Within DFT (r2SCAN), an O atom (bonded to 1 In, 1 Ga and 2 Zn; 3.01 Å from the defect) at interstitial H (charge -1; as H on metal; nearest metals Zn at 1.7 Å, Zn at 1.9 Å, Zn at 2.1 Å, Ga at 2.7 Å and Zn at 2.7 Å) in a-InGaZnO₄ (low density, 5.53 g/cc) (remark: not checked against measurements; a learned potential made the glass; usually not the lowest form at this charge; without the cell's charged background, about 0.2 eV higher per unit of positive charge; with the core hole its sign may differ) is found to have an initial-state O 1s core-level binding energy shift relative to the O average in the defect-free film of -0.64 eV and an initial-state O 1s core-level shift (CLS) from the same atom's binding energy in the pristine structure of -0.20 eV.

Within DFT-PBEsol, the asymmetric 52.2° grain boundary (3 -4 0)/(2 -11 10) (Σ75) in fcc Rh (remark: not checked against measurements) is found to have a grain boundary energy of 1.69 J/m^2.

AlI₃ adspecies on the Al termination of Al₃Ti(110) was studied in detailed balance with unit sticking on optB88-vdW//rev-vdW-DF2 (remark: the same calculation in rev-vdW-DF2 missed its lab check on binding energies; some starts fell apart, so it may be short-lived), where its log10 of the desorption rate constant in s⁻¹ at 200 °C equals -7.5, its log10 of the desorption rate constant in s⁻¹ at 300 °C equals -3.3 and its log10 of the desorption rate constant in s⁻¹ at 400 °C equals -0.4.

Within HISS + transition-state theory with r²SCAN prefactors, an intact H₂ molecule in the interstitial space of amorphous In–Ga–Zn oxide (In/Ga/Zn = 3/2/1) (void-adjacent site average) (remark: a learned potential made the glass; not checked against measurements) is found to have a log10(Γ/s⁻¹) for H₂ site-to-site hopping via the lowest barrier, q = 0, T = 100 °C of -3.2, a log10(Γ/s⁻¹) for H₂ site-to-site hopping via the lowest barrier, q = 0, T = 250 °C of 1.2 and a log10(Γ/s⁻¹) for H₂ site-to-site hopping via the lowest barrier, q = 0, T = 400 °C of 3.6.

Within DFT (r2SCAN), an O atom (bonded to 3 In; to 3 In and 1 Zn without the defect; 3.12 Å from the defect) at an O vacancy (charge 0; the missing O was bonded to 2 In and 1 Zn; nearest metals In at 1.3 Å, In at 2.2 Å, Zn at 2.8 Å, Ga at 3.2 Å and In at 3.5 Å) in amorphous In-Ga-Zn-O (In:Ga:Zn = 3:1:1) (remark: such values missed their lab check; a learned potential made the glass; includes a lasting rearrangement of the glass) is found to have a ¹⁷O NMR quadrupolar coupling parameter C_Q of 4.04 MHz and an asymmetry parameter of the nuclear quadrupole interaction of 0.70.

Within RPBE//rev-vdW-DF2, the elementary step CCHCC* → CHC* + C2* on IrAl(110) with mixed Al/Ir termination is found to have a barrier height from the adsorbed reactant to the transition state of 1.24 eV.

An O atom (bonded to 4 In at 2.07 to 2.60 Å) in amorphous InGaO_x (In/Ga = 3/1) (pristine structure from quench run 2) was studied in DFT (r2SCAN) (remark: such values missed their lab check; a learned potential made the glass; the sign means little, as η is near 1), where its ¹⁷O NMR quadrupolar coupling parameter C_Q equals 2.93 MHz and its asymmetry parameter of the nuclear quadrupole interaction equals 0.99.

Within PBE0-D3(BJ)//ωB97X-D3(BJ), gaseous TiClI (name: chloroiodotitanium) (remark: not checked against measurements; a ground state's spin is unsure; probably a little low, as the bonds to iodine come out too short) is found to have a negative-ion vertical detachment energy of 1.71 eV.

Within B2GP-PLYP-D3(BJ)//ωB97X-D3(BJ), the gas-phase DEA reaction HSO₂ + e⁻ → S(O)H⁻ + O (remark: not checked against measurements) is found to have an Eth (thermochemical, 0 K) of 2.54 eV.

Within detailed balance with unit sticking on rev-vdW-DF2, CpH adsorbed on Si-terminated TiSi(210) (axes b < c < a) (remark: this method missed its lab check on binding energies) is found to have a log10 of the desorption rate constant in s⁻¹ at 200 °C of 7.9, a log10 of the desorption rate constant in s⁻¹ at 300 °C of 9.6 and a log10 of the desorption rate constant in s⁻¹ at 400 °C of 10.8.

Within scalar-relativistic Hartree-Fock, the Mo–Tc pair (neutral atoms, isolated) (lowest electronic state found, unrestricted calculation) (remark: unlike r2SCAN's) is found to have a number of excess majority-spin electrons at a distance of 0.45 Å of 5.

Within LAK on r²SCAN geometries, an O atom (bonded to 1 In and 3 Zn; 3.01 Å from the defect) at interstitial H (charge -1; as a hydroxyl; nearest metals Zn at 2.5 Å, Zn at 2.6 Å, In at 2.7 Å, In at 2.9 Å and Zn at 2.9 Å) in amorphous In-Ga-Zn-O (In:Ga:Zn = 2:1:3) (remark: such values missed their lab check; a learned potential made the glass; it may ionize in a larger cell; metals trap two of the electrons, and in HSE06 such forms are almost never as stable as charge +1) is found to have a ¹⁷O NMR quadrupolar coupling parameter C_Q of 3.65 MHz.

The reaction SiMe3(NMe2) → SiC5H15N(H)* (in which the surface's O-H bond parts, with what it took from the surface in brackets; SiMe3(NMe2) = (dimethylamino)trimethylsilane) on amorphous TiO₂ surface bearing 4.1 OH groups per nm² (A = 1.46 nm² per cell) was studied in HSE06-D3(BJ)//r²SCAN+rVV10 (remark: not checked against measurements; one patch of a glass that a learned potential made), where its energy of the adsorbed products relative to the separated reactants equals -1.77 eV.

An O interstitial in ordered Hf₀.₅Zr₀.₅O₂ [Pc] (polar orthorhombic phase, Hf and Zr in alternate (001) planes, charge -1, spin 1/2, about C1 symmetry, nucleus: Hf with 7 O at 2.06 to 2.22 Å, 2.07 Å from the atom with the most spin) was studied in r²SCAN on HSE06 geometries (remark: this charge is never the stable one), where its ∫(ρ↑ − ρ↓) dV over the atom's Voronoi cell equals -0.009 electrons.

Within DFT-PBEsol, Ru6 adsorbed on single-layer 1T-SnS₂ (without surface reaction) (remark: the same calculation in r2SCAN+rVV10 missed its lab check; a larger cell may hold a lower, longer shape; rests on an intact structure that is metastable against reacting with the surface; its magnetic state differs between methods; the flat form isn't level) is found to have an energy of the heaped or upright form less the flat-lying form of -0.20 eV.

Within optB88-vdW//rev-vdW-DF2, HCHO* → CH₂* + O* on Al/Sc-terminated Al₃Sc(111) (remark: not checked against measurements) is found to have a reaction energy E_rxn, non-interacting separate adsorbates of -2.02 eV.

Within DFT (r2SCAN), ZnO:La (P63mc, [La] = 1.2×10²¹ cm⁻³, 2.78% of Zn sites) (without spin-orbit coupling, periodic arrangement of neutral dopant atoms, undoped bulk r2SCAN cell dimensions) (remark: not checked against measurements) is found to have a Fermi level relative to the conduction band minimum of the undoped host at the same electron concentration with a jellium background of 1.222 eV.

Within B2GP-PLYP-D3(BJ)//ωB97X-D3(BJ), gaseous [GaBr3]2 (name: gallium tribromide dimer) is found to have an IE_v of 10.60 eV.

Within rev-vdW-DF2, SiH₂I₂* → SiHI₂* + H* on O-precovered, Si-terminated tetragonal MoSi₂(112) (12.1 O/nm²) (in-plane cell area 1.24 nm²) (remark: this method missed its lab check on clean surfaces' barriers; the surface itself rearranges; the layer has a lower arrangement that the search missed; may include a further rebuilding of the surface) is found to have a barrier height from the adsorbed reactant to the transition state of 1.07 eV and a reverse activation barrier from the separately adsorbed products of 1.47 eV.

a C dangling bond back-bonded to three Si atoms near the interface of SiO₂ on the polar faces of 4H-SiC (model 2) (0.8 Å into the 4H-SiC from interface 2, the C face, (000-1), of 4H-SiC against SiO2, total charge 0, reaction: C• + H2 → C-H + H) was studied in DFT (r2SCAN) (remark: one path at one site in one model; only H's modes are counted; the same calculation in HSE06 missed its lab check), where its ΔZPE of the forward barrier for H equals -0.088 eV, its zero-point energy correction to the forward activation energy, with deuterium equals -0.062 eV, its ΔZPE of the reverse barrier with hydrogen equals -0.069 eV, its zero-point vibrational energy correction to the reverse activation barrier, deuterium isotope equals -0.049 eV, its ΔZPE of reaction for H equals -0.018 eV and its ΔZPE of reaction for D equals -0.013 eV.

Within HSE06 on r²SCAN+rVV10 geometries, HfO₂:(Sc,Nb) in the polar Pca2₁ phase, on 3.12% and 3.12% of cation sites respectively (zero stress, single Hf₃₀ScNbO₆₄ SQS cell, homogeneous polarization switching with polar and spacer layers interchanged) (remark: another path to the same state is lower) is found to have a calculated Eg (at the transition state) of 5.18 eV.

Within RPBE-D3(0) on r²SCAN+rVV10 geometries, an isolated Se atom on suspended monolayer h-BN with one N monovacancy (the relaxed defect's two sides differ, and one is called the upper, where it lands from above) is found to have a net spin magnetic moment μs of 1 Bohr magnetons.

Within optB88-vdW//r²SCAN+rVV10, the reaction Si-H* + Mo(PhEt)2 → Si-Mo(PhEt)(PhEt·H)* (Mo(PhEt)2 = bis(ethylbenzene)molybdenum) on dimerized Si(100)-(2×1) surface saturated with one H atom per dimer atom (A = 1.18 nm² per cell) (remark: not checked against measurements; a structure isn't fully relaxed) is found to have an energy of the adsorbed products relative to the separated reactants of -0.12 eV.

Within DFT (r2SCAN), P on Si's site next to interstitial H in 4H-SiC [P63mc] (4H polytype, charge 0, Cs symmetry, local vibrational mode: the highest of 5) is found to have a harmonic vibrational wavenumber of 1588 1/cm and a harmonic vibrational frequency of the deuterated defect (H → D) of 1154 1/cm.

Within r²SCAN+rVV10, wurtzite-structure ZnO with 4.17% of its cation sites occupied by Sr (stress-free, single Zn₄₆Sr₂O₄₈ special quasirandom structure, collective polarization reversal through the hexagonal-BN-like intermediate) (remark: not checked against measurements) is found to have a polarisation switching barrier of 116.2 meV per formula unit, an energy difference between the reversed and initial states at fixed dopant positions of 0.0 meV per formula unit and a half the switched polarization along c of 83.2 μC/cm².

Within DFT (r2SCAN), an In atom (bonded to 6 O; 2.70 Å from the defect) at interstitial H (charge +1; as a hydroxyl; nearest metals Zn at 2.4 Å, Zn at 2.6 Å, In at 2.7 Å, In at 2.9 Å and Zn at 3.0 Å) in amorphous In-Ga-Zn oxide (In:Ga:Zn = 5:1:6) (remark: such values missed their lab check, which had only other elements; a learned potential made the glass) is found to have a ¹¹⁵In quadrupolar coupling constant C_Q of -223 MHz and an asymmetry parameter of the nuclear quadrupole interaction of 0.85.

Mn substituting for Al at the metastable form of the coincidence interface of RuAl(110) with O-terminated α-quartz SiO2(0001) (solute on the most compressed Al site, one per 1.26 nm², 10:6 cell match, 0° rotation, SiO₂ strain 1.1% and -1%) was studied in DFT (r2SCAN) (remark: not checked against measurements; an idealized interface, with no sites tried inside the SiO2; the partner has distorted; the clean interface may be only metastable; the host has moments that may be an artifact; the interface was relaxed in a higher electronic state), where its segregation energy from substitutional solution in the RuAl bulk (negative when the solute is bound) equals 0.25 eV.

Al in place of Ti at the 180° domain wall on (100) in tetragonal PbTiO3 (with a and b clamped to SrTiO3, charge -1, defect at (0.5, 0.5, 0.5) of the non-polar parent's cell, one defect per 65 Å² of wall) was studied in r²SCAN on r²SCAN+rVV10 geometries (remark: not checked against measurements; uncorrected for its images' field, which can attract the wall), where its binding energy between defect and domain wall, Eb > 0 for attraction equals 0.123 eV and its absolute energy difference between the two domains equals 0.001 eV.

The reaction O-H* + Mo(PhEt)2 → O-Mo(PhEt)(PhEt·H)* (Mo(PhEt)2 = bis(ethylbenzene)molybdenum) at a full inhibitor layer of (dimethylamino)trimethylsilane (bound by SiMe3(NMe2) + H* → SiC3H9* + C2H7N; 2.7 per nm²) on amorphous Al₂O₃ surface bearing 7.2 OH groups per nm² (in-plane cell area 1.11 nm², pressure of the gas 10 Pa) was studied in transition-state theory on HSE06-D3(BJ)//r²SCAN+rVV10 (remark: not checked against measurements; a spectator ligand has slipped on or left its metal; crowded by its periodic images; one patch of a glass that a learned potential made; the product can fall back, so it assumes a further step that takes 1 s; the slab has a lower form; with estimated vibrations), where its log10(net TOF / s⁻¹) at 150 °C, without competing reactions equals -48.5, its log10(net TOF / s⁻¹) at 250 °C, without competing reactions equals -42.3 and its log10(net TOF / s⁻¹) at 350 °C, without competing reactions equals -38.1.

the gas-phase dissociative electron attachment e⁻ + Ni(CO)3(py) → Ni(CO)2(py)⁻ + CO (py: pyridine) was studied in r²SCAN-D4//ωB97X-D3(BJ) (remark: not checked against measurements), where its Eth (thermochemical, 0 K) equals 0.36 eV.

Within B2GP-PLYP-D3(BJ)//ωB97X-D3(BJ), the gas-phase dissociative ionization e⁻ + WF5(NHMe) → WF4(NHMe) + F⁺ + 2 e⁻ (remark: not checked against measurements) is found to have an Eth (thermochemical, 0 K) of 21.83 eV.

atomic H adsorbed on Si-terminated CoSi2(111) precovered with 5.4 SiCl per nm² (1.12 nm² cell) was studied in rev-vdW-DF2, where its net Bader charge of the adsorbate equals -0.41 e, its adsorption-induced work function change equals -0.05 eV and its highest adsorbate normal-mode frequency (harmonic approximation) equals 1501 1/cm.